Computed values

gas-phase dissociative ionization e⁻ + Nb(OEt)2 → Nb(OEt) + OEt⁺ (rearranged) + 2 e⁻ by B2GP-PLYP-D3(BJ)//ωB97X-D3(BJ) (remark: not checked against measurements) -> thermochemical onset at 0 K 11.63 eV
a-Ta2O5 slab with 4.7 surface OH per nm², reaction O-H* + Ru(EtCp)2 → O-Ru(EtCp)* + EtCpH (Ru(EtCp)2 = bis(ethylcyclopentadienyl)ruthenium) at a full inhibitor layer of acetic acid (bound by AcOH + OH* → C2H3O2* + H2O; 3.9 per nm²), less one molecule per cell,, 1.27 nm² cell by optB88-vdW//r²SCAN+rVV10 (remark: not checked against measurements; one patch of a glass that a learned potential made; other bonds change too; the slab has a lower form) -> reaction energy before product desorption, relative to the separated reactants -0.36 eV, reaction energy between isolated reactants and isolated products 1.13 eV
tetragonal germanium oxide, nitrogen substitutional on oxygen next to an interstitial hydrogen atom (N_O–H_i), charge 0, atom: O with 3 Ge at 1.89 to 1.94 Å, 2.0 Å from the defect by PBEsol ΔSCF on r²SCAN geometries (remark: such values missed their lab check) -> O 1s core-level shift relative to the perfect crystal 0.06 eV
ε-tantalum mononitride (space group P-62m, hexagonal), r2SCAN structure by r²SCAN + Boltzmann transport with a constant mean free path (remark: this method missed its lab check; the mean Hall coefficient's sign depends on the scattering that is assumed; the bands' parts of the mean Hall coefficient nearly cancel, so unequal scattering could change even its sign) -> 295 K ordinary Hall coeff. (low field, B along a, − for electrons, + for holes) -0.528 ×10⁻¹⁰ m³/C, normal Hall coefficient at 295 K in a weak magnetic field parallel to c (negative for n-type conduction) -3.18 ×10⁻¹⁰ m³/C, orientationally averaged weak-field ordinary Hall coefficient at 295 K -1.41 ×10⁻¹⁰ m³/C
tetragonal PbTiO3 (space group P4mm), interstitial C by DD-RSH-CAM (remark: a lower state may be missing; this method missed its lab check) -> trap level Et − Ev (+3/+4) 2.46 eV, trap depth Ec − Et (+3/+4) 1.42 eV, trap level Et − Ev (−1/+3) 2.65 eV, trap depth Ec − Et (−1/+3) 1.23 eV, trap level Et − Ev (−2/−1) 2.85 eV, trap depth Ec − Et (−2/−1) 1.03 eV
a free-standing (110) film of 3 cation layers cut from tetragonal (P42/nmc) Hf0.5Zr0.5O2, indexed on a 3.6 × 3.6 × 5.2 Å cell, Hf and Zr in alternate planes, bare by PBEsol on r²SCAN+rVV10 geometries (remark: not checked against measurements) -> energy of the parent bulk crystal relative to the bulk monoclinic (P21/c) phase 106.6 meV per cation
gas-phase insertion Pt(CH3)2(cod) + SiCl2 → Pt(SiCl2CH3)(CH3)(cod), cod: 1,5-cyclooctadiene by PBE0-D3(BJ)//ωB97X-D3(BJ) (remark: the same calculation in ωB97M-V missed its lab check on activation energies) -> enthalpy of the singlet transition state relative to the separated reactants at 298 K -69.6 kJ/mol
the reaction CH3N(CH3)CH2CH2NCH3* → CH3NCH2CHN(CH3)CH3* + H* on Ni/Si-terminated NiSi(111) by harmonic transition-state theory on RPBE//rev-vdW-DF2 -> 200 °C forward rate constant, log10(k/s⁻¹) -1.2, 300 °C forward rate constant, log10(k/s⁻¹) 1.2, 400 °C forward rate constant, log10(k/s⁻¹) 2.9, 300 °C reverse rate constant per site at unit coverages, log10(k/s⁻¹) -1.7
the aqueous cleavage of the Si-N bond of Si(OH)3-NHSiH3 (a cluster model of silicon nitride) by NH2OH (by its O), 3 further explicit waters, etchant at 1 mol/L, associative path by r²SCAN-D4/SMD//B3LYP-D4 (remark: this method missed its lab check) -> relative free energy of the product complex (PC) at 25 °C, with the sum of the isolated reactants set to zero -9.2 kJ/mol
ZnTe (space group F-43m), Cd on Zn's site, neutral by DFT-PBEsol (remark: a lower structure may have been missed; this charge state may not be the stable one) -> interatomic separation r(Cd-Te) for the 4 Te atoms closest to Cd 2.77 Å, radial force constant kr between Cd and each of its 4 nearest Te neighbours 4.2 eV/Å²
diamond cubic silicon, substitutional tin next to an interstitial carbon atom (Sn_Si–C_i), charge -1, spin 1/2, about Cs symmetry, nucleus: Si with 1 C at 1.79 Å, 2 Si at 2.31 Å and 1 Sn at 2.62 Å, 2.67 Å from the atom with the most spin by DFT-HSE06 (remark: probably depends on the cell's size) -> atomic spin population (Voronoi partitioning) 0.031 electrons, Ns↑ − Ns↓ in the atom's PAW sphere 0.005 electrons, PAW-sphere p spin population of the atom 0.003 electrons, d contribution to the site's PAW-sphere spin magnetisation 0.004 electrons
wurtzite Al0.75Sc0.25N with Zr on 12.5% of the cation sites and compensating vacancies on 4.17% of the cation sites, stress-free, one quasi-random Al28Sc12Zr6N48 cell, single domain by DFT-r2SCAN (remark: not checked against measurements) -> elastic stiffness constant C11 280 GPa, elastic stiffness constant C12 155 GPa, elastic stiffness constant C13 121 GPa, elastic stiffness constant C33 198 GPa, elastic stiffness constant C44 108 GPa
gaseous IrCl(CO), name: carbonylchloroiridium by binary-encounter-Bethe (BEB) theory on Hartree-Fock orbitals with an ωB97M-V threshold (remark: not checked against measurements; Hartree-Fock's electronic state may differ from DFT's) -> maximum total electron ionization cross section σ_max 11.2 Å², position of the maximum in the electron ionisation cross-section 78 eV
unimolecular decomposition NbF5(OH2)⁻ → H2O + NbF5⁻ in vacuum by ωB97M-V//ωB97X-D3(BJ) (remark: not checked against measurements) -> E_diss at 0 K 0.52 eV
ferroelectric o-phase (Pca21) HfO2 (111) layer between two grounded Mo-terminated MoN (0001) contacts, 6 cation planes thick, NiAs-type MoN strained to fit the film, abrupt single-domain model, polarization counted from cubic fluorite, planes counted from the interface that the polarization points away from by r²SCAN+rVV10 (remark: not checked against measurements; the electrode is strained by up to 5.9%) -> local cation–anion polar displacement normal to the interface at cation plane 1 0.16 Å, local cation–anion polar displacement normal to the interface at cation plane 2 0.17 Å, local cation–anion polar displacement normal to the interface at cation plane 3 0.16 Å, local cation–anion polar displacement normal to the interface at cation plane 4 0.16 Å, local cation–anion polar displacement normal to the interface at cation plane 5 0.17 Å, local cation–anion polar displacement normal to the interface at cation plane 6 0.15 Å
a-In-Ga-Zn-O (In:Ga:Zn = 1:4:1) containing an H_i defect, charge -1, with H bonded to Ga at 1.66 Å, Zn at 1.84 Å, and 2.49 Å from the nearest O by DFT-r2SCAN (remark: a learned potential made the glass; this method's wavenumbers just missed their lab check) -> highest harmonic wavenumber of H 1536 cm^-1, net atomic charge of H from Bader analysis -0.46 e
amorphous InGaZnO4 of low density (4.75 g/cm³), O atom (bonded to 2 In and 1 Zn; to 2 In, 1 Ga and 1 Zn without the defect; 2.52 Å from the defect) at an O vacancy (charge +2; the missing O was bonded to 2 In and 2 Zn; nearest metals Zn at 1.9 Å, Zn at 2.3 Å, In at 2.3 Å, In at 3.0 Å and Zn at 3.3 Å) by LAK on r²SCAN geometries (remark: such values missed their lab check; a learned potential made the glass; the structure isn't a minimum in HSE06; includes a lasting rearrangement of the glass) -> ¹⁷O quadrupolar coupling constant C_Q 5.99 MHz
C (carbon) (space group Fd-3m, cubic), substitutional gadolinium (GdC), charge -1, no free-carrier scattering, 1e20 defects/cm³ by HSE06 (partly with r²SCAN force constants) + T-matrix and Boltzmann transport (remark: the same calculation in r2SCAN missed its lab check on dopants that give free carriers; from a small supercell, whose images affect the defect strongly) -> average phonon-defect relaxation rate 1/τ at 4 THz, mass mismatch only 14 ns⁻¹, average phonon-defect relaxation rate 1/τ at 6 THz, mass mismatch only 570 ns⁻¹, average phonon-defect relaxation rate 1/τ at 8 THz, mass mismatch only 440 ns⁻¹, average phonon-defect relaxation rate 1/τ at 12 THz, mass mismatch only 86 ns⁻¹, average phonon-defect relaxation rate 1/τ at 16 THz, mass mismatch only 57 ns⁻¹, average phonon-defect relaxation rate 1/τ at 24 THz, mass mismatch only 75 ns⁻¹
pristine Mo(110), surface Mo atom (bonded to 10 Mo, and to N of the adsorbate; 0.2 Å above the adsorbate-free surface's top heavy atom; one of 2 alike) beside intact adsorbed Hf(NMe2)4, coverage 0.89 per nm² by r²SCAN ΔSCF on r²SCAN+rVV10 geometries (remark: its lab check passed, but had no case like this) -> Mo 3d5/2 binding energy (referenced to the Fermi level, calibrated to one measured line) 227.82 eV, XPS chemical shift of Mo 3d5/2 from the substrate component -0.08 eV, ΔBE_initial(Mo 3d5/2) vs. substrate peak 0.03 eV, Mo 3d5/2 final-state shift vs. the substrate line -0.11 eV
gas-phase reaction SnMe3(NHEt) → SnMe3 + NHEt by a collision-limit estimate on r²SCAN-D4//PBE0-D3(BJ) (remark: not checked against measurements) -> upper-bound log10 k(p→∞) at 200 °C, with k in s⁻¹ -10.3, upper-bound log10 k(p→∞) at 300 °C, with k in s⁻¹ -5.2, upper-bound log10 k(p→∞) at 400 °C, with k in s⁻¹ -1.6
isolated neutral Ga–Mo atom pair, lowest electronic state found, classical scattering by the repulsive part of the potential, Ga striking Mo at rest, by laboratory energy by scalar-relativistic r²SCAN (remark: not checked against measurements) -> nuclear contribution to the stopping cross section at 173 eV 359 eV Å², nuclear contribution to the stopping cross section at 518 eV 666 eV Å², nuclear contribution to the stopping cross section at 1727 eV 1210 eV Å², nuclear contribution to the stopping cross section at 5180 eV 1960 eV Å²
hydroxylated monoclinic HfO2(001), with 7.6 bridging OH per nm², C atom (in C8H25HfN4; bonded to 3 H and N; C-N 1.45 Å; one of 6 alike) of reacted Hf(NMe2)4 (turned into C8H25HfN4 (with H from the slab, on Hf and O)), coverage 0.95 per nm² by r²SCAN+rVV10 (remark: other products may be lower) -> shortest C–H bond 1.09 Å, distance from C to its farthest bonded H neighbor 1.10 Å, height h above the top non-H atom of the adsorbate-free slab 3.9 Å
Ca/Ta co-substituted anatase TiO2 with 1 Ca and 2 Ta on the Ti sublattice per 16 f.u., lowest arrangement found, stress-free, space group P1, the ideal anatase cell's axes a ≤ b by DFT-PBEsol (remark: not checked against measurements) -> unit-cell dimension a 3.789 Å, cell length b 3.812 Å, cell length c 9.834 Å, volume per formula unit 35.51 Å3, greatest deviation of any interaxial angle from 90° 0.2 deg
Re (single atom) / free-standing 1L h-BN with tetravacancy (1 B + 3 adjacent atoms missing) by RPBE on r²SCAN+rVV10 geometries (remark: the same calculation in r2SCAN+rVV10 missed its lab check) -> lowest-energy-site energy with respect to an adatom on the pristine monolayer -2.84 eV
α-quartz silicon dioxide, interstitial iron atom (Fe_i), net spin 4 μB at charge 0 and 3 μB at charge -1 by HISS (remark: such values missed their lab check) -> classical (Franck-Condon) emission energy for radiative electron capture at charge 0 0.36 eV, vertical absorption energy for exciting an electron from the defect at charge -1 to the conduction band 2.90 eV, vertical emission energy for recombination of a valence band hole with the defect in charge state -1 6.07 eV, vertical absorption energy for exciting a valence band electron to the defect at charge 0 8.62 eV
amorphous In-Zn mixed oxide with a molar In-to-Zn ratio of 1:3, Zn atom (bonded to 5 O at 2.08 to 2.17 Å), defect-free, quenched sample 3 by r²SCAN with semicore states (remark: such values missed their lab check; a learned potential made the glass) -> nuclear quadrupole coupling constant C_Q of ⁶⁷Zn 21.5 MHz
F-for-O substitution in a monoclinic HfO2(010) stack with TiN(001) electrodes on both sides and 7.5 extra O per nm², 10.0 Å from the electrode's outer plane at interface 1, in the monoclinic HfO2, at a site bonded to 3 Hf, 9.4×10¹³ per cm² by DFT-HSE06 (remark: one site in one model; not checked against measurements) -> E_f at the electrode's EF (F2 and O2 molecule references) -0.10 eV
electron-induced loss of a singly charged bromine cation from gas-phase VOBr leaving neutral VO and 2 free electrons by B2GP-PLYP-D3(BJ)//ωB97X-D3(BJ) (remark: not checked against measurements) -> thermochemical onset at 0 K 15.52 eV
Ta2C (tantalum hemicarbide) (space group P-3m1, trigonal), silver substitutional on carbon (AgC) by PBEsol on r²SCAN geometries (remark: not checked against measurements) -> Ag impurity formation energy, referenced to bulk Ag and diamond 8.80 eV
amorphous W2C with one W atom replaced by Mo, mean over sites by RPBE on r²SCAN geometries (remark: not checked against measurements; a learned potential made the glass; sites were chosen for an easy hop of the host's atom) -> attractive interaction energy with a neighbouring W vacancy (negative if repulsive) 0.01 eV, vacancy exchange barrier with a neighboring W vacancy 0.73 eV, ΔEa vs W self-diffusion, vacancy hop (barrier difference − binding) -0.09 eV
bare Ru(0001) surface, reaction [C2H3O2]* + Hf(MeCp)2Me(OMe) → Me* + [C2H3O2]Hf(MeCp)2(OMe)* (Hf(MeCp)2Me(OMe) = methoxo(methyl)bis(methylcyclopentadienyl)hafnium) at a full inhibitor layer of acetic acid (bound by AcOH → C2H3O2* + ½ H2; 7.6 per nm²), 1.57 nm² cell, gas at 10 Pa by transition-state theory on optB88-vdW//r²SCAN+rVV10 (remark: not checked against measurements; from a constrained structure, not a true saddle; the final products' energy is unknown; with estimated vibrations) -> log10 of the site-normalised net rate (s⁻¹) at 150 °C, parallel reactions not considered -50.1, log10 of the site-normalised net rate (s⁻¹) at 250 °C, parallel reactions not considered -41.4, log10 of the site-normalised net rate (s⁻¹) at 350 °C, parallel reactions not considered -35.4
a-Al2O3 slab with 7.2 surface OH per nm², reaction O-H* + RuCp2 → O-Ru(C5H5)* + CpH (RuCp2 = bis(cyclopentadienyl)ruthenium), 1.11 nm² cell, gas at 10 Pa by transition-state theory on optB88-vdW//r²SCAN+rVV10 (remark: r2SCAN+rVV10 missed its lab check on sticking probabilities; one patch of a glass that a learned potential made; the slab has a lower form) -> log10 of the site-normalised net rate (s⁻¹) at 150 °C, parallel reactions not considered -12.7, log10 of the site-normalised net rate (s⁻¹) at 250 °C, parallel reactions not considered -10.4, log10 of the site-normalised net rate (s⁻¹) at 350 °C, parallel reactions not considered -8.8, log10 of the site-normalised net rate (s⁻¹) at 450 °C, parallel reactions not considered -7.6